First-principles data

With DD-PBE0 on HSE06 geometries, we obtain for the vacancy–silicon complex (V(O)–Si(Y)) in C-type yttria (charge 0, spin 1/2, on the Y site with 6 O at a mean 2.28 Å, about C1 symmetry, nucleus: O with 1 Si at 1.69 Å and 3 Y at 2.42 to 2.47 Å, 1.69 Å from the atom with the most spin) (remark: this charge is never the stable one) an isotropic ¹⁷O hyperfine coupling a of -5.21 MHz, an axial ¹⁷O hyperfine coupling b (A∥ = a + 2b) of -7.35 MHz, a quadrupole coupling eQVzz/h of ¹⁷O of -2.67 MHz and a net spin on the atom (in its Voronoi cell) of 0.048 electrons. With harmonic transition-state theory on rev-vdW-DF2, we obtain for the reaction SiH3N(CH3)2* → N(CH3)2* + SiH3* on Ni-terminated δ-Ni2Si(100) (axes b < a < c) precovered with 3.8 N(CH3)2 per nm² (surface cell area 1.05 nm²) (remark: this method missed its lab check on clean surfaces' barriers; the barrier may be too high, as the path starts above the reactants' lowest state; the layer rearranges into a higher form than its reference, and a lower one may exist; may be too fast, as any rise to the separated fragments isn't counted) a log10 of the reaction probability per collision from the gas (300 °C, if the layer doesn't block it) of -13.2. With r2SCAN+rVV10, we obtain for an isolated Ti adatom on monolayer-H-covered diamond(111), one H bonded to each top C atom (remark: this method missed its lab check on barriers; a barrier under about 0.01 eV isn't resolved) a hopping diffusion barrier in the easiest direction of 0.003 eV. Calculations on an In atom (with a share of the trapped electrons; neighbours O at 2.16, 2.23, 2.31, 2.31 and 2.51 Å; nearest metal Ga at 2.61 Å; 3.75 Å from the defect) at interstitial H (charge -1; as a hydroxyl; nearest metals Ga at 2.3 Å, In at 2.5 Å, In at 2.5 Å, In at 2.8 Å and Ga at 3.1 Å) in In-Ga-O in the amorphous phase (In:Ga at. ratio 1:2) with r2SCAN (remark: a learned potential made the glass; metals trap two of the electrons, and in HSE06 such forms are almost never as stable as charge +1; includes a lasting rearrangement of the glass) yield a gain of s electrons in the atom's sphere (relative to the same atom without the defect) of 0.14.